Computed values

Ba2Ca5 (C2/m), (100) surface, 6.6 Å film; DFT-LDA; WF 1.46 eV
MoSeTe (R3m); DFT-LDA; minimum optical phonon frequency ω_min at the Γ point (imaginary modes negative) 141.4 1/cm
Sn2AuCu2Ag(100) (I4mm), 8.2 Å film; GGA-PBEsol; γ_surf 0.94 J/m2
PdPt(100) (C2/m), 4.6 Å film; GGA-PBE; mean NN distance 2.756 angstrom; slab thickness between the outermost nuclei 2.398 angstrom; minimum nearest-neighbour distance 2.736 angstrom
CdCl2 (R-3m), sheet, 2 layers; PBE+D3(BJ); energy of cleavage 0.20 J/m2
PbSi2Ge2C5 (R3m); HSE; calculated band gap 0.87 eV
NbTiSi4 (F222); DFT-LDA; DOS within ~0.4 eV of E_F 0.275 states/eV per atom
Sb4Se3Te3, two-dimensional (2D) nanosheet; revTPSS; electron affinity χ 4.82 eV
Cd2SeTe (P-4m2); DFT-LDA; calculated largest spacing between adjacent energy levels near the Fermi level 0.299 eV; calculated energy gap between occupied and unoccupied states 0.299 eV
Cu5Al (C2/m), (100) surface, 6.3 Å film; GGA-PBE; mean NN distance 2.564 angstrom; slab thickness between the outermost nuclei 4.182 angstrom; minimum nearest-neighbour distance 2.563 angstrom
MgZnSnSiO6 (R3); GGA-PBE; v_t (polycrystal) 3.414 km s⁻¹; elastic Debye temperature θ_D 514.0 K
Ga13C2(11-20) (R-3m), 7.6 Å film; r²SCAN; WF 4.22 eV
Na3Sn, (100) film, about 10 Å thick; PW91; WF 2.95 eV
MoNbSe4 (P-6m2); r2SCAN+D3(BJ); unit cell dimension a 3.380 angstrom; unit cell dimension c 12.88 angstrom
SnGeO4(100) (P-421m), 4.6 Å film; DFT-LDA; electron affinity χ 6.06 eV
Ru5Si3 (Pbam), V_Ru (q = 0) center (next to 8 Ru and 6 Si), 32-atom cell, Si-rich; PET-OMat-S (machine-learned potential); defect formation energy 1.33 eV
TaSnTiS6 (R3); r2SCAN+D3(BJ); unit cell dimension a 6.189 angstrom; unit cell dimension c 17.22 angstrom; calculated density 4.709 g/cm³; mean NN distance 2.434 angstrom; average interlayer spacing 5.739 angstrom
GeO2, (101) film, about 7 Å thick; PBE0@PBE; electron affinity χ 5.71 eV
SnIn(110) (P4/mmm), 4.7 Å film; GGA-PBE; γ_surf 0.43 J/m2
Zr2CN (P4/mmm); GGA-PBE; unit cell dimension a 3.290 angstrom; unit cell dimension c 4.649 angstrom
Bi2Sn6AuPd(001) (P2), 5.9 Å film; DFT-LDA (remark: doubtful: it includes the strain energy of another functional's geometry); γ_surf 0.53 J/m2
Te5Se7 (P1), V_Te (q = 0) center (site 2 of 5), 36-atom cell, Se-rich; GGA-PBE (remark: doubtful: it includes the strain energy of another functional's geometry); defect formation energy 0.44 eV
PdAu, (11-20) film, about 7 Å thick ({110} on the underlying cubic axes), with Ni for the outermost Pd; GGA-PBE; mean NN distance 2.652 angstrom; geometric thickness (center to center of the outermost atoms) 5.685 angstrom; first-neighbor distance from a substitutional site to the film's host atoms 2.496 angstrom
rutile-type ZrO2 (P42/mnm), (100) surface, 4.9 Å film; GGA-PBE; valence band maximum below the vacuum level 7.58 eV